DFT results

| compound | symmetry | case | functional | remark | result |
|---|---|---|---|---|---|
| Zr3TiS8 | - | As incorporated on the S sublattice (next to 1 Ti and 2 Zr) in a sheet, 1 in every 24 substituted | rev-vdW-DF2 | - | calculated widest gap near the Fermi level 0.474 eV; calculated gap between filled and empty levels 0.000 eV |
| In6GaN7 | I-4m2, #119 | Al incorporated on the In sublattice (site 3 of 3), 16.7% Al substitution | MS-PBEl | - | calculated widest gap near the Fermi level 0.200 eV; calculated gap between filled and empty levels 0.200 eV |
| M'-type GdTaO4 | - | Hf incorporated on the Ta sublattice, 25% Hf substitution | PBE0 | - | calculated widest gap near the Fermi level 4.766 eV; net spin moment of the cell 27 μB; largest spin moment on one atom 6.946 μB |
| orthorhombic perovskite SrZrO3 | Pnma, #62 | Mo incorporated on the Zr sublattice, 25% Mo substitution | DFT-HSE06 | doubtful: the cell isn't fully relaxed | calculated widest gap near the Fermi level 1.600 eV; calculated gap between filled and empty levels 1.330 eV; net spin moment of the cell 2 μB; largest spin moment on one atom 1.230 μB |
| Cu8Zn4Sn4CSe15 | Cm, #8 | - | DFT-HSE06 | - | calculated widest gap near the Fermi level 0.262 eV; calculated gap between filled and empty levels 0.000 eV |
| CaMnF6 | Fm-3m | - | GW (G0W0 from HSE06) | - | calculated widest gap near the Fermi level 8.225 eV; calculated gap between filled and empty levels 8.225 eV |
| ScAsO3 | R3m | neutral Ne interstitial, 35-atom cell | DFT-HSE06 | - | calculated widest gap near the Fermi level 5.664 eV; calculated gap between filled and empty levels 5.664 eV |
| tavorite LiFeSO4F | P-1 | V substituting for S, 1 in 4 | DFT-PBEsol | - | calculated widest gap near the Fermi level 1.297 eV; calculated gap between filled and empty levels 0.000 eV |
| MgCdZn3O5 | Cm | neutral Zn vacancy (site 2 of 3), 30-atom cell | GAM | - | calculated widest gap near the Fermi level 1.129 eV; calculated gap between filled and empty levels 0.000 eV |
| InGa3P2As2 | Pmm2, #25 | Pb incorporated on the In sublattice (next to 2 As and 2 P), 1 in every 4 substituted | SCAN | - | calculated widest gap near the Fermi level 0.478 eV; calculated gap between filled and empty levels 0.000 eV |
| NaGdSe2 | R-3m, #166 | S incorporated on the Se sublattice, 25% S substitution | PBE0-1/3 | - | calculated widest gap near the Fermi level 3.522 eV; calculated gap between filled and empty levels 3.522 eV; net spin moment of the cell 14 μB; largest spin moment on one atom 7.037 μB |
| SrSnF6 | P312, #149 | Ta incorporated on the Sn sublattice, 1 in every 6 substituted | DFT-PBEsol | - | calculated widest gap near the Fermi level 5.530 eV; calculated gap between filled and empty levels 0.000 eV |
| LaCoPoO6 | P312, #149 | neutral interstitial He atom, supercell of 27 atoms | DFT-HSE06 | - | calculated widest gap near the Fermi level 2.772 eV; calculated gap between filled and empty levels 2.772 eV |
| ZrSnS4 | - | neutral antisite S on the Sn sublattice in a sheet, supercell of 36 atoms | HSE12s | - | calculated widest gap near the Fermi level 2.046 eV; calculated gap between filled and empty levels 2.046 eV |
| K4HClBr2 | P2/m | Se substituting for Cl, 1 in 4 | rMS-RPBEl | - | calculated widest gap near the Fermi level 4.247 eV; calculated gap between filled and empty levels 0.327 eV |
| Ga7CuTe9 | P1, #1 | long dopant–dopant distance | DFT-HSE06 | - | calculated widest gap near the Fermi level 1.187 eV; calculated gap between filled and empty levels 1.187 eV |